DFT results

When Ni₆ZnAl₃ (space group P2₁/m) is calculated with DFT-r2SCAN, the electrons per atom (filled shells, Ni 3d) is 8.9, the band centre from the Fermi level (filled shells, Ni 3d) is -2.06 eV, the electrons per atom (filled shells, Zn 3d) is 9.9, the band centre from the Fermi level (filled shells, Zn 3d) is -7.57 eV, the electrons per atom (filled shells, Al 3p) is 2.5 and the band centre from the Fermi level (filled shells, Al 3p) is -4.42 eV. When Sr₂CdUS₅ (space group Cmc2₁) is calculated with r²SCAN+rVV10, the mean Bader basin volume (Sr) is 19.0 Å³, the mean Bader basin volume (Cd) is 18.4 Å³, the mean Bader basin volume (U) is 19.6 Å³ and the mean Bader basin volume (S) is 29.0 Å³. When scheelite-type CaSeO₄ is calculated with DFT-r2SCAN, the field gradient Vzz (O) is 18.0 ×10²¹ V/m², the field gradient's asymmetry (O) is 0.15, the quadrupole coupling size (O) is 11.2 MHz and the highest NQR line (O) is 3.34 MHz. We ran DFT-r2SCAN on NaMgIrH₄ (space group P2₁/m) and found that its energy above hull is 39 meV/atom, its cohesive energy is 3.19 eV/atom, its density is 5.19 g/cm³ and its formation energy with spin-orbit coupling is -0.432 eV/atom. We ran r²SCAN + spin-orbit coupling on Ca₆As₂PBr₃ (space group C2/m) and found that its valence spin splitting is 0.00 meV, its valence spin splitting coefficient α is 0.00 eV Å, its conduction spin splitting is 0.00 meV and its conduction spin splitting coefficient α is 0.00 eV Å. We ran r²SCAN+rVV10 on YBiSe₃ (space group R3m) and found that its electrons per atom (filled shells, Y 4d) is 1.8, its electrons per atom (filled shells, Bi 6s) is 2.0, its band centre from the valence band top (filled shells, Bi 6s) is -10.42 eV, its electrons per atom (filled shells, Bi 6p) is 2.3, its electrons per atom (filled shells, Se 4p) is 4.6 and its band centre from the valence band top (filled shells, Se 4p) is -2.07 eV. We ran DFT-r2SCAN on Pd₂Sn₄Sb (space group R3̄m) and found that its mean Bader charge (Pd) is -0.76 e, its mean Bader charge (Sn) is 0.42 e and its mean Bader charge (Sb) is -0.16 e. When ordered Hf₀.₅Zr₀.₅B₂ (space group Pmmm) is calculated with DFT-r2SCAN, the absorption of a small sphere in water (400 to 700 nm) is 14 μm²/μm³ and the absorption of a small sphere in water (700 to 1350 nm) is 4.7 μm²/μm³.